Computed values

the reaction Ir(MeCp)(cod)* → Ir(cyclo[C(CH2)CHCHCHCH])(cod)* + H* on Ir(211) precovered with 1.1 (MeCp) per nm², 1.82 nm² cell, cod: 1,5-cyclooctadiene
functional: optB88-vdW//rev-vdW-DF2
remark: the same calculation in rev-vdW-DF2 missed its lab check on clean surfaces' barriers
apparent activation energy relative to the gas-phase reactant: -3.12 eV